{"formula": "hydroxylated wurtzite ZnO(0001), with 5.6 bridging OH per nm²", "case": "surface O atom (bonded to 2 H and Zn; donating an H bond to O; 0.7 Å above the adsorbate-free surface's top heavy atom) beside reacted SiH3(NiPr2) (split into C6H16NSi (on O) and H (on Zn)), coverage 0.92 per nm²", "xc": "r2SCAN+rVV10", "remark": "the slab has an unscreened polarization field; other products may be lower", "shortest O–H bond length [Å]": 0.98, "longest O–H bond length [Å]": 1.01, "oxygen–zinc bond length [Å]": 2.09, "H···O distance as donor D in D–H···O [Å]": 1.63}